First-principles data

When negative charge carriers (e⁻) in orthorhombic digallium triselenide is calculated with r2SCAN+SOC, the Seebeck coefficient at room temperature and a carrier concentration of 1e+18 cm⁻³ is -268 μV K⁻¹, the Seebeck coefficient at room temperature and a carrier concentration of 1e+19 cm⁻³ is -104 μV K⁻¹ and the Seebeck coefficient at room temperature and a carrier concentration of 1e+20 cm⁻³ is -62 μV K⁻¹. When ordered WSe<sub>0.5</sub>S<sub>1.5</sub> (space group P-6m2, no. 187) (T = 300 K) is calculated with r2SCAN+rVV10, the lattice thermal conductivity along the a axis is 150 W/(m·K), the κ<sub>L</sub>,b is 150 W/(m·K) and the LTC along the c-axis is 1.3 W/(m·K). We ran HSE06+SOC on negative charge carriers (e⁻) in alpha-zinc metaphosphate (space group C2/c, no. 15) and found that its max. power factor/τ (T = 300 K) is 2.8 ×10¹⁰ W/(m K² s), its max. power factor/τ (T = 600 K) is 7.9 ×10¹⁰ W/(m K² s) and its max. power factor/τ (T = 900 K) is 14 ×10¹⁰ W/(m K² s). When Sr2NCl (space group R-3m) is calculated with r2SCAN meta-GGA, the electron Fröhlich coupling constant is 2.14, the polaron binding energy for electrons is 98 meV, the electron effective mass including polaronic renormalisation is 0.86 m0, the hole Fröhlich coupling constant is 7.13 and the average longitudinal optical (LO) phonon energy is 45 meV. When electrons in Cu2InGaSe4 (space group I-4) is calculated with HSE06+SOC, the Seebeck coefficient at room temperature and a carrier concentration of 1e+18 cm⁻³ is -209 μV K⁻¹ and the Seebeck coefficient at room temperature and a carrier concentration of 1e+19 cm⁻³ is -70 μV K⁻¹. We ran r2SCAN meta-GGA on AlBiAg<sub>2</sub>S<sub>4</sub> (space group Pmn2<sub>1</sub>, no. 31) and found that its refractive index n<sub>a</sub> (E ∥ a) is 2.815, its refractive index for polarisation parallel to the b-axis is 2.440 and its refractive index for polarisation parallel to the c-axis is 2.619. We ran r2SCAN+SOC on CuMg2InS4 (space group I-42m) and found that its intrinsic electrical conductivity divided by the relaxation time at 900 K is 0.0014 ×10¹⁸ per Ω m s. We ran r2SCAN meta-GGA on ZnBaSi (space group P6<sub>3</sub>/mmc, no. 194) and found that its maximum phonon wavenumber is 293 cm-1, its phonon band centre is 144 cm-1, its Debye temperature from the mean phonon frequency is 276 K, its largest gap in the vibrational density of states (VDOS) is 50 cm-1, its energy of zero-point lattice vibrations is 26.8 meV atom⁻¹ and its gravimetric heat capacity at constant volume (298 K) is 0.308 kJ/(kg K). When Cu2OCl2 (space group Fddd) is calculated with r2SCAN meta-GGA, the calculated bandgap energy is 1.08 eV. When SiO2 (space group I-43m) is calculated with r2SCAN meta-GGA (remark: signs depend on the cell's orientation), the linear electro-optic coefficient r<sub>41</sub> is -0.31 pm/V. When negative charge carriers (e⁻) in AlZn<sub>2</sub>AgS<sub>4</sub> (space group I-42m, no. 121) is calculated with r2SCAN+SOC, the Seebeck coefficient at 600 K and a carrier concentration of 1e+18 cm⁻³ is -391 μV K⁻¹, the Seebeck coefficient at 600 K and a carrier concentration of 1e+19 cm⁻³ is -203 μV K⁻¹ and the Seebeck coefficient at 600 K and a carrier concentration of 1e+20 cm⁻³ is -66 μV K⁻¹. When In<sub>2</sub>NiSe<sub>4</sub> (space group P1, no. 1) (T = 600 K) is calculated with r2SCAN+rVV10, the frequency at 50% cumulative lattice thermal conductivity for 100 nm grains is 37 cm-1 and the frequency at 90% cumulative lattice thermal conductivity for 100 nm grains is 71 cm-1. We ran r2SCAN+rVV10 and r2SCAN on AlCdSbS (space group R3m, no. 160) and found that its electron Fröhlich coupling constant is 0.326, its polaron binding energy for electrons is 10 meV, its electron effective mass including polaronic renormalisation is 0.17 m0, its hole Fröhlich coupling constant is 0.530, its hole polaron binding energy is 17 meV and its hole polaron effective mass is 0.50 m0. We ran r2SCAN meta-GGA on orthorhombic sodium perchlorate and found that its 1D u<sub>rms</sub>(Na) at 0 K is 0.074 angstrom, its 1D u<sub>rms</sub>(Cl) at 0 K is 0.050 angstrom and its 1D u<sub>rms</sub>(O) at 0 K is 0.076 angstrom. We ran r2SCAN+SOC on electrons in Zn2Sn2As3N (space group C2) (remark: The undoped crystal's own electrons and holes change the coefficient by 10 μV/K or more up to 10¹⁸ per cm³ at 300 K, up to 10¹⁹ at 600 K and up to 10¹⁹ at 900 K, and the second set's often at heavier doping and lower temperature too. Those values hang on the gap, and on giving electrons and holes the same relaxation time. r2SCAN usually makes a gap too narrow. HSE06 gives these bands a gap of 0.27 eV) and found that its max. power factor/τ (T = 300 K) is 2.2 ×10¹⁰ W/(m K² s), its max. power factor/τ (T = 600 K) is 7.9 ×10¹⁰ W/(m K² s) and its max. power factor/τ (T = 900 K) is 16 ×10¹⁰ W/(m K² s). We ran r2SCAN+SOC on holes in Ba6AsP3 (space group R3) (remark: The undoped crystal's own electrons and holes change the coefficient by 10 μV/K or more up to 10¹⁸ per cm³ at 900 K, and the second set's often at heavier doping and lower temperature too. Those values hang on the gap, and on giving electrons and holes the same relaxation time. r2SCAN usually makes a gap too narrow. HSE06 gives these bands a gap of 1.43 eV) and found that its Seebeck coefficient at 600 K and a carrier concentration of 1e+18 cm⁻³ is 774 μV K⁻¹, its Seebeck coefficient at 600 K and a carrier concentration of 1e+19 cm⁻³ is 576 μV K⁻¹, its Seebeck coefficient at 600 K and a carrier concentration of 1e+20 cm⁻³ is 378 μV K⁻¹ and its Seebeck coefficient at 600 K and a carrier concentration of 1e+21 cm⁻³ is 183 μV K⁻¹.